Simulation summary

Q: What does r2SCAN give for an extra In atom in porous organosilicate glass (SiCOH) with two methyl groups to three Si (charge 0, mean over cells' lowest sites) (remark: the glass is a bond-switching model)?
A: The QTAIM charge of In is 0.12 e and the total spin magnetic moment is 1 μ_B.

Task: estimate the r2SCAN result for F_i in bixbyite indium(III) oxide (charge state -1).
Answer: mean Bader charge per atom for 2 In atoms lying 4.2 Å from the defect center 1.94 e

Q: What does r2SCAN (VASP) give for In_Si at the (111) extrinsic stacking fault in silicon (Fd-3m, cubic) (charge state -1)?
A: The Q_Bader(In), site nearest the fault plane is 0.2 e, the d_min(In–Si) at the site closest to the fault plane is 2.510 angstrom, the off-center displacement of In at the site closest to the fault plane is 0.01 angstrom, the net atomic charge of In from Bader analysis, far from the fault is 0.2 e, the distance from In to its nearest Si neighbor in the bulk-like region far from the fault is 2.511 angstrom and the off-site shift Δr(In) at a site remote from the fault is 0.00 angstrom.

Q: What does r2SCAN give for Ga_i in IGZO (P2/m, monoclinic) (row-type Ga/Zn order, net charge +1, at the In position surrounded by 6 O between 2.15 and 2.21 Å away) (remark: metastable, as the same atoms form a lower defect)?
A: The atoms-in-molecules (AIM) charge of one indium atom 1.2 Å from the defect's center is 1.29 e, the atoms-in-molecules (AIM) charge of one gallium atom 1.2 Å from the defect's center is 1.45 e, the mean Bader charge per atom for 2 O atoms lying 2.3 Å from the defect center is -1.30 e, the atoms-in-molecules (AIM) charge of one oxygen atom 2.4 Å from the defect's center is -1.30 e, the mean Bader charge per atom for 2 O atoms lying 2.5 Å from the defect center is -1.29 e and the atoms-in-molecules (AIM) charge of one oxygen atom 2.6 Å from the defect's center is -1.30 e.

Task: estimate the r2SCAN result for a F_O-In_Sn pair in rutile tin dioxide (P42/mnm, tetragonal) (charge 0, atom: In with 5 O at 2.09 to 2.14 Å and 1 F at 2.29 Å, part of the defect).
Answer: ground-state Bader charge of In 2.02 e

Task: estimate the r2SCAN result for an O_P-H_i pair in indium phosphide (charge +2, atom: In with 1 O at 2.29 Å and 3 P at 2.53 to 2.56 Å, 2.3 Å from the defect).
Answer: ground-state Bader charge of In 0.96 e and Bader charge difference Δq of In (defective minus pristine crystal) 0.14 e

Q: What does r2SCAN give for In dissolved interstitially in a-SiCN:H with 39% H (in charge state +1, mean value across supercells) (remark: the glass is a bond-switching model)?
A: The In Bader charge, transition-state configuration of migration is 0.81 e, the net spin moment at the transition state of migration is 0 μ_B, the first-neighbor distance of In at the saddle point for migration is 2.29 angstrom and the host strain energy at the saddle point of the hop is 0.29 eV.

Q: What does r2SCAN on r2SCAN+rVV10 geometries give for an In atom (bonded to 3 Cl, and to 3 O of the surface) of intact adsorbed InCl3 on amorphous Al2O3 with 7.2 OH groups/nm² (θ = 0.90 nm⁻²) (remark: one small patch, and a learned potential made the glass; the surface is metastable, as it has a lower form; a bond of the surface opens)?
A: The ground-state Bader charge of In is 1.82 e, the In Bader charge (core-hole state, incl. hole charge) is 2.19 e and the screening electrons gained by the adsorbate with the core hole (Bader count, which overstates charge transfer) is 0.26.